Simulation summary

When CuAgHgSnS4 [I-4] (+0.75% biaxial strain in the (001) plane) is calculated with r²SCAN, the energy difference ΔE with respect to the unstrained lattice is 0.443 meV atom⁻¹ and the mean in-plane normal stress in the tension-positive convention is 0.408 GPa. We ran HSE06 on CuIn4Sb4S [R3m] and found that its volume is 31.6 Å³/atom. When V4Au3 [P6/mmm] is calculated with r²SCAN, the D_calc is 11.99 g/cm³, the cell parameter a is 5.191 Å and the length of lattice vector c is 4.717 Å. We ran PBEsol on PtPd2Cu [P4/mmm] and found that its frequency of the lowest Γ-point optical mode (negative values denote imaginary frequencies) is 135.8 cm-1, its e-ph resistivity at 300 K (I ∥ ab) is 6.251 μΩ cm, its phonon-limited resistivity along the c axis at 300 K is 5.517 μΩ cm, its electron-phonon coupling constant λ is 0.297 and its electron MFP at 300 K is 14.26 nm. We ran HSE06+D3 on 1T-platinum disulfide [P-3m1] (+1.5% [1-100]/[0001] shear strain) and found that its ⟨dNN⟩ is 2.370 Å, its shortest S–X distance (X in the first shell) is 2.370 Å and its longest S bond length in the first coordination shell is 2.372 Å. When Ga2SSe2 [Imm2] is calculated with PET-OMat-S (machine-learned potential), the Hill-averaged shear modulus GH is 19.90 GPa, the Hill-averaged Young's modulus is 47.32 GPa, the ν (Hill average) is 0.189, the speed of sound (longitudinal, polycrystalline) is 3.470 km s⁻¹, the speed of sound (shear waves, polycrystal) is 2.149 km s⁻¹ and the Debye temperature from elastic wave velocities is 240.0 K. We ran PBEsol on Pt2AgGa [P4/mmm] and found that its computed energy band gap is 0.00 eV. When K2PbGeBr6 [R3] (at a pressure of 1.5 GPa) is calculated with PBEsol+D3, the computed lowest direct band-gap energy E_dir is 1.657 eV.